DFT results

Ni (Fm-3m), F migration by the interstitial mechanism, ferromagnetic, under 1 bar of F2, as if the solution stayed dilute and no compound formed by RPBE + harmonic transition-state theory (remark: not checked against measurements) => log10 of the permeability in atoms/(m s) (100 °C) -10.7, log10 of the permeability in atoms/(m s) (400 °C) 2.2, log10 of the permeability in atoms/(m s) (800 °C) 8.3
a free-standing (001) film of 2 cation layers cut from monoclinic (P21/c) HfO2, in-plane lattice relaxed, with areas as cut, bare by r2SCAN+rVV10 (remark: not checked against measurements; the film left that phase as it relaxed, and what it became depends on the search; the k-mesh can miss a band edge) => ionisation energy (mean of both faces) 8.75 eV, electron affinity (mean of both faces) 3.15 eV, computed band gap (counting any surface states) 5.6 eV
Rh on pristine free-standing 1L h-BN (single atom), where the adatom comes to rest by r2SCAN+rVV10 (remark: this method missed its lab check) => distance from the sheet's mid-plane 1.97 Å
Cl atom loss from gaseous SiHClBr to form SiHBr by ωB97M-V//ωB97X-D3(BJ) (remark: not checked against measurements) => bond dissociation energy at 0 K 3.24 eV
gaseous MoOCl2I by ωB97M-V//ωB97X-D3(BJ) => ground-state spin multiplicity 2
bare Cu(100), reaction MoF6 → MoF5* + F*, 1.01 nm² cell by r2SCAN+rVV10 => Bader charge of the reacting Mo atom at the transition state 2.35 e, Bader charge of the reacting F atom at the transition state -0.71 e
bare Co(0001), reaction MoO2Br2 → MoO2Br* + Br*, 0.84 nm² cell, gas at 10 Pa by transition-state theory on rev-vdW-DF2//r2SCAN+rVV10 (remark: this method missed its lab check on sticking probabilities; the adsorbed molecule has a nearly broken bond; the product can fall back, so it assumes a further step that takes 1 s) => log10 of the net rate per site in s⁻¹, ignoring competing reactions (150 °C) 3.2, log10 of the net rate per site in s⁻¹, ignoring competing reactions (250 °C) 2.5, log10 of the net rate per site in s⁻¹, ignoring competing reactions (350 °C) 2.1, log10 of the net rate per site in s⁻¹, ignoring competing reactions (450 °C) 1.7
clean Ru(0001) surface, surface Ru atom (bonded to H and 9 Ru; level with the adsorbate-free surface's top heavy atom; one of 4 alike) beside reacted SiH3 (split into SiH (on Ru) and 2 × H (on Ru)), at a coverage of 0.99/nm² by r2SCAN on r2SCAN+rVV10 geometries (remark: other products may be lower) => Bader charge of Ru (ground state) 0.01 e, Bader charge of Ru (with the core hole, counting its charge) -0.28 e
rhombohedral LiNbO3 (R3c, No. 161), Mo in an interstitial position (Mo_{i}) by DFT-HSE06 (remark: a lower state may be missing; less sure for a partly filled d or f shell; the host's gap is unsure; this method missed its lab check) => transition level above valence band (+2/0) 4.22 eV, transition level below conduction band (+2/0) 1.01 eV
amorphous SiO2 with 4.1 OH groups/nm², C atom (bonded to 3 H and C; one of 3 alike) of intact adsorbed AlEt3, at a coverage of 0.69/nm² by r2SCAN ΔSCF on r2SCAN+rVV10 geometries (remark: its lab check passed, but had no case like this; one small patch, and a learned potential made the glass; the surface is metastable, as it has a lower form; at best metastable, as a reacted form is lower) => core-level C 1s binding energy (from the vacuum level of the adsorbate-free surface, calibrated to one measured line) 289.62 eV
the gas-phase reaction Sn(OMe)4 + HF → SnF(OMe)3 + MeOH by transition-state theory on CCSD(T)//PBE0-D3(BJ) (remark: not checked against measurements; the saddle lies below the separated products; the reactants first form a complex; the barrier from the reactants' complex may be much higher) => log10 of the rate per molecule in s⁻¹ under 100 Pa of the co-reactant (200 °C) 5.7, log10 of the rate per molecule in s⁻¹ under 100 Pa of the co-reactant (300 °C) 5.2, log10 of the rate per molecule in s⁻¹ under 100 Pa of the co-reactant (400 °C) 4.8
gaseous IrHF2⁺, cation of: difluorohydridoiridium by ωB97M-V//ωB97X-D3(BJ) => ground-state spin multiplicity 4
a 6-atom Ru cluster on Si(111), with one CH3 on each top Si atom, lowest form found, unreacted with the surface by rev-vdW-DF2 (remark: the same calculation in r2SCAN+rVV10 missed its lab check; rests on an intact structure that is metastable against reacting with the surface) => energy to split into adsorbed clusters of 3 and 3 atoms 6.88 eV
electron-attachment-induced SH loss from gas-phase MoCl5(SH) giving MoCl5⁻ by B2GP-PLYP-D3(BJ)//ωB97X-D3(BJ) (remark: not checked against measurements) => thermochemical threshold energy at 0 K -2.82 eV
gas-phase ligand metathesis Ir(acac)(CO)2 + SiH2I2 → IrI(CO)2 + SiH2IOC(CH3)(CHC(CH3)(O)), acac: acetylacetonate by transition-state theory with Eckart tunneling on PBE0-D3(BJ)//ωB97X-D3(BJ) (remark: not checked against measurements) => log10 of the rate constant in cm³ molecule⁻¹ s⁻¹ (100 °C, high-pressure limit) -25.4, log10 of the rate constant in cm³ molecule⁻¹ s⁻¹ (200 °C, high-pressure limit) -23.4, log10 of the rate constant in cm³ molecule⁻¹ s⁻¹ (300 °C, high-pressure limit) -22.0, log10 of the rate constant in cm³ molecule⁻¹ s⁻¹ (400 °C, high-pressure limit) -21.1
amorphous InGaZnO_x (In/Ga/Zn molar ratio 1/1/2), Ga atom (bonded to 4 O; 2.87 Å from the defect) at interstitial H (charge -1; as H on metal; nearest metals Zn at 1.7 Å, In at 1.9 Å, Zn at 2.7 Å, Ga at 2.9 Å and Zn at 3.4 Å) by DFT-r2SCAN (remark: such values missed their lab check; a learned potential made the glass; usually not the lowest form at this charge; includes a lasting rearrangement of the glass) => quadrupole coupling C_Q of ⁷¹Ga 14.4 MHz, field-gradient asymmetry η 0.43
low-density a-InGaZnO4 model with ρ = 5.53 g·cm⁻³, Zn atom (bonded to 4 O; to 5 O without the defect; 2.57 Å from the defect) at an O vacancy (charge +2; the missing O was bonded to 1 Ga and 3 Zn; nearest metals Ga at 2.3 Å, Zn at 2.6 Å, Zn at 3.1 Å, Zn at 3.5 Å and Ga at 3.6 Å) by LAK on r2SCAN geometries (remark: such values missed their lab check; a learned potential made the glass) => quadrupole coupling C_Q of ⁶⁷Zn 40.9 MHz
a-InZnO (In:Zn = 1:5), In atom (neighbours O at 2.11, 2.12 and 2.18 Å; nearest metal Zn at 2.85 Å; 1.72 Å from the defect) with the most spin in its sphere at an O vacancy holding one H (charge 0; as H on metal; the missing O was bonded to 1 In and 2 Zn; nearest metals In at 1.7 Å, Zn at 2.2 Å, Zn at 2.5 Å, Zn at 2.6 Å and Zn at 3.1 Å) by LAK on r2SCAN geometries (remark: a learned potential made the glass; this form is never the stable one in HSE06) => net s spin on the atom (in its PAW sphere) 0.146 electrons, net p spin on the atom (in its PAW sphere) 0.108 electrons, net d spin on the atom (in its PAW sphere) -0.006 electrons
clean Mo(110) surface, surface Mo atom (bonded to 10 Mo, and to 2 N of the adsorbate; level with the adsorbate-free surface's top heavy atom; one of 2 alike) beside reacted N2O (split into N2 (on Mo) and O (on Mo)), at a coverage of 0.89/nm² by r2SCAN+rVV10 (remark: other products may be lower) => shortest bond length Mo-Mo 2.65 Å, longest bond length Mo-Mo 3.22 Å, shortest bond length Mo-N (to the adsorbate) 2.18 Å, longest bond length Mo-N (to the adsorbate) 2.22 Å
gaseous hexacarbonylchromium (Cr(CO)6), C atom (bonded to O and Cr; one of 6 alike), isolated-molecule calculation by r2SCAN ΔSCF on r2SCAN+rVV10 geometries => core-level C 1s binding energy (from the vacuum level, calibrated to one measured line) 293.56 eV, core-level C 1s binding-energy shift (relative to C bonded to 4 H in gaseous CH4) 2.72 eV, initial-state part of the C 1s shift (relative to C bonded to 4 H in gaseous CH4) 4.21 eV, final-state (screening) part of the C 1s shift (relative to C bonded to 4 H in gaseous CH4) -1.49 eV
trisilylamine adsorbed on bare α-Al2O3(0001), not dissociated, surface concentration 0.73E14 cm-2 by r2SCAN+rVV10 (remark: at best metastable, as a reacted form is lower in r2SCAN+rVV10) => deformation energy of the surface 1.72 eV, deformation energy of the adsorbate 3.89 eV, interaction energy of the deformed adsorbate and surface -7.65 eV, nonlocal dispersion term of the adsorption energy -0.47 eV
Zn2SnO4 (P4122), Sb on Zn's site, on the 4c site with 4 O neighbours at a mean 1.99 Å by DFT-HSE06 => distance from the Sb atom to its nearest neighbour, O (charge +3) 1.88 Å, displacement of the Sb atom from the lattice site (charge +3) 0.00 Å, distance from the Sb atom to its nearest neighbour, O (charge +1) 2.07 Å, displacement of the Sb atom from the lattice site (charge +1) 0.02 Å
GaN (P63mc), I1 stacking fault on (0001), under 2% compressive biaxial strain in the plane, repeated every 50 Å by TASK on r2SCAN geometries (remark: not checked against measurements) => computed band gap without the fault 3.169 eV
Nb (Im-3m), jump of one solute Co atom into a neighboring Nb vacancy, 2.86 Å jump with fractional vector 0.5, 0.5, 0.5 by RPBE (remark: not checked against measurements) => energy barrier 1.01 eV
zinc-blende Ge0.5Si0.5, substitutional Ni on the Ge site (NiGe), modeled as ordered, uncharged defects at 1E20/cm³ by r2SCAN + T-matrix and Boltzmann transport (remark: this method missed its lab check; rough, as its electronic state depends on the k-points; the real, disordered material conducts heat much less well) => mean phonon-defect scattering rate from the mass change alone (0.5 THz) 0.00036 ns⁻¹, mean phonon-defect scattering rate from the mass change alone (1 THz) 0.0060 ns⁻¹, mean phonon-defect scattering rate from the mass change alone (1.5 THz) 0.035 ns⁻¹, mean phonon-defect scattering rate from the mass change alone (2 THz) 0.14 ns⁻¹, mean phonon-defect scattering rate from the mass change alone (3 THz) 1.9 ns⁻¹, mean phonon-defect scattering rate from the mass change alone (4 THz) 4.5 ns⁻¹
initially bare β-Si3N4(10-10) after 0.8 substitutions per nm², each of 3 O for 2 N, reaction 2 N(surface) + 3 H2O(g) → 3 O(surface) + 2 NH3(g), cell area 1.32 nm² by r2SCAN+rVV10 (remark: not checked against measurements; a rebuilt layer, which a real surface needn't reach) => mean reaction energy (from zero up to this coverage) -7.25 eV
C3≡Si• dangling bond near the SiO2/4H-SiC polar-face interfaces, model 2, d = 0.8 Å into 4H-SiC, interface 1: SiO2/Si-face 4H-SiC(0001) by DFT-HSE06 (remark: one site in one model; shallow levels aren't counted) => stable charge with the Fermi level at the VBM of 4H-SiC 1 e, stable charge with the Fermi level at the CBM of 4H-SiC -1 e
loss of one H atom from adsorbed CH3CHCHC to the Ir(111) surface, leaving CH2CHCHC* and H* by harmonic transition-state theory on optB88-vdW//rev-vdW-DF2 (remark: the same calculation in rev-vdW-DF2 missed its lab check on barriers) => log10 of the forward rate constant in s⁻¹ (200 °C) 5.7, log10 of the forward rate constant in s⁻¹ (300 °C) 6.9, log10 of the forward rate constant in s⁻¹ (400 °C) 7.8, log10 of the backward rate constant in s⁻¹ (300 °C, per site at unit coverages) 5.2
gas-phase dissociation HfCp2Cl2⁻ → HfCp2Cl + Cl⁻ by ωB97M-V//ωB97X-D3(BJ) (remark: not checked against measurements) => dissociation energy at 0 K 1.67 eV
N in place of one Co atom 0.9 Å below the Co/Si-terminated CoSi(100) surface, N relaxes off the site by rev-vdW-DF2 (remark: this method missed its lab check on pure metals; the clean slab may be magnetic; metastable, as the impurity lies over 1 eV lower away from the site) => substitution energy (N taken from gaseous NH3 minus 3/2 H2, Co returned to ferromagnetic solid Co) 2.83 eV
orthorhombic Pca2₁ Hf0.5Zr0.5O2, (111) epitaxial film, biaxial strain of +1%, alloy modelled by one Hf16Zr16O64 SQS, spatially uniform switching by oxygen transit through the metal planes, via Pbcm by DFT-r2SCAN (remark: not checked against measurements) => switching barrier 171.0 meV per formula unit, spontaneous polarization (half the charge switched along c) 70.2 μC/cm²
I atom loss from gaseous SiHBr2I to form SiHBr2 by r2SCAN-D4//ωB97X-D3(BJ) (remark: not checked against measurements) => bond dissociation energy at 0 K 2.95 eV